Simulation summary

Sn2BiAsSe5 (space group #36) by r2SCAN meta-GGA -> mean atomic volume 29.8 Å3/atom
LiAgCrO4 (space group #82), cell parameters taken from LiAgMoO4 by MACE-MPA-0 (machine-learned potential) -> isotropic shear modulus μ (Hill approximation) 11.37 GPa, isotropic Young's modulus in the Voigt–Reuss–Hill (VRH) scheme 29.06 GPa, c11 30.35 GPa, c12 11.73 GPa, c13 19.17 GPa, c33 42.67 GPa
YZnGa (space group #44), -2% [001] uniaxial strain by DFT (PBEsol) -> longest Y–neighbour distance in the first coordination sphere 3.589 Å, strain averaged over the two transverse directions 0.501 %
wurtzite ZnTe, -1.6% (10-10) biaxial strain by HSE06 hybrid DFT -> c-axis length 7.014 Å, crystal density 5.642 g/cm^3, ⟨dNN⟩ 2.638 Å, d_min(Te–first shell) 2.638 Å, longest Te–neighbour distance in the first coordination sphere 2.654 Å, strain perpendicular to the (10-10) plane 1.200 % [experimental value: unstrained ZnTe (F-43m): density 5.51 g/cm³ (300 K); unstrained ZnTe (hexagonal high-temperature form, P63mc): a = 4.31, c = 7.09 Å (high-temperature form, above 430 C)]
Ba2Al3GaO8 (space group #143) by OFR2 -> mean atomic volume 15.0 Å3/atom
Ca4MgZn3Ge4 (space group Imm2) by r2SCAN meta-GGA -> theoretical E_gap 0.00 eV
Sr2CaNAs (space group #123) by PET-OMat-S (machine-learned potential) (remark: without LO-TO splitting) -> maximum zone-center phonon frequency (no LO-TO splitting) 292 cm⁻¹
IrSbTe (space group #31) by DFT (PBEsol) -> compression modulus 131 GPa